DFT results

Formula & Space group & Case & Theory & Remark & Result \\
\hline
monoclinic Ga₂O₃ & C2/m, No. 12 & β-gallia-type structure, axes b < c < a, β = 104°, in compression along [001], other stresses relaxed & r2SCAN meta-GGA & past the first instability in r2SCAN & lowest phonon frequency at 12% compressive strain (small-supercell wavevectors, translational modes excluded, negative if imaginary) 1.45 THz; lowest phonon frequency at 14% compressive strain (small-supercell wavevectors, translational modes excluded, negative if imaginary) -1.09 THz; lowest phonon frequency at 16% compressive strain (small-supercell wavevectors, translational modes excluded, negative if imaginary) -2.31 THz; lowest phonon frequency at 24% compressive strain (small-supercell wavevectors, translational modes excluded, negative if imaginary) -6.63 THz \\
cubic Cu & Fm3̄m, No. 225 & in shear on (001) along [110], other stresses relaxed & r2SCAN meta-GGA & past the first instability in r2SCAN & minimum phonon frequency over q-points commensurate with a small supercell at a shear strain of 14% (excluding acoustic modes at Γ, imaginary given as negative) 1.54 THz \\
Co & P63/mmc & under a constant hydrostatic pressure of 4 GPa, in shear on (0001) along [1-100], other stresses relaxed, stress and strain counted from the hydrostatic state & DFT (PBEsol) & - & minimum phonon frequency over q-points commensurate with a small supercell at a shear strain of 8.8% (excluding acoustic modes at Γ, imaginary given as negative) 1.73 THz \\
cubic Al₃Sc & Pm3̄m, No. 221 & L12 structure, in biaxial tension in (110), equal strains in the plane, free along its normal & r2SCAN meta-GGA & past the first instability in r2SCAN & lowest normal-mode frequency of a small supercell at biaxial strain ε = 14% (centre-of-mass translations omitted, negative for an unstable mode) -1.90 THz \\
cubic AlN & F4̄3m, No. 216 & in tension along [100], other stresses relaxed & r2SCAN meta-GGA & past the first instability in r2SCAN & minimum phonon frequency over q-points commensurate with a small supercell at a tensile strain of 22.5% (excluding acoustic modes at Γ, imaginary given as negative) 4.82 THz; minimum phonon frequency over q-points commensurate with a small supercell at a tensile strain of 25% (excluding acoustic modes at Γ, imaginary given as negative) 4.58 THz; minimum phonon frequency over q-points commensurate with a small supercell at a tensile strain of 40% (excluding acoustic modes at Γ, imaginary given as negative) -8.74 THz \\
AlAs & F-43m & in hydrostatic tension & r2SCAN meta-GGA & - & lowest phonon frequency at 12% mean linear strain (small-supercell wavevectors, translational modes excluded, negative if imaginary) 2.84 THz \\